Computed values

Crystal, Symmetry, System, Theory, Remark, Result
zirconium gallium silicide Zr6Ga3Si, Amm2, O in an interstitial position (O_{i}), DFT (r2SCAN), -, E_bind (single O interstitial) 5.20 eV; volume occupied by a single inserted O atom 0.3 Å^3; change in total cell magnetisation on addition of one oxygen atom 0.07 μ_B
C40 NbSi2, P6_222, O in an interstitial position (O_{i}), DFT (r2SCAN), -, E_bind (single O interstitial) 0.43 eV; volume occupied by a single inserted O atom 7.5 Å^3
Ba3SnO5, P4/mmm, interstitial O, DFT (r2SCAN), -, E_bind (single O interstitial) 0.80 eV; volume occupied by a single inserted O atom 6.8 Å^3
calcium nickel oxide CaNi4O8, R-3m, interstitial O (O_{i}), r2SCAN+U, -, E_bind (single O interstitial) -0.48 eV; volume occupied by a single inserted O atom 3.6 Å^3; change in total cell magnetisation on addition of one oxygen atom 0.00 μ_B; unsigned volume change induced by one extra oxygen atom 3.6 Å^3
Ba3CaLa2Fe6O16, P4mm, interstitial O (O_{i}), r2SCAN+U, -, E_bind (single O interstitial) 0.02 eV; volume occupied by a single inserted O atom 1.5 Å^3; change in total cell magnetisation on addition of one oxygen atom 0.06 μ_B; unsigned volume change induced by one extra oxygen atom 1.5 Å^3
barium vanadium oxide BaV2O6, C222, interstitial O (O_{i}), DFT (r2SCAN), -, E_bind (single O interstitial) -0.86 eV; volume occupied by a single inserted O atom 4.3 Å^3; change in total cell magnetisation on addition of one oxygen atom 0.00 μ_B
tantalum rhenium silicide Ta5ReSi2, P-4m2, O in an interstitial position (O_{i}), DFT (r2SCAN), sensitive to the k-mesh, E_bind (single O interstitial) 1.35 eV
cesium potassium titanium oxide Cs16K2Ti4O17, P-1, interstitial O (O_{i}), DFT (r2SCAN), -, E_bind (single O interstitial) 1.16 eV; volume occupied by a single inserted O atom 8.8 Å^3; change in total cell magnetisation on addition of one oxygen atom 0.00 μ_B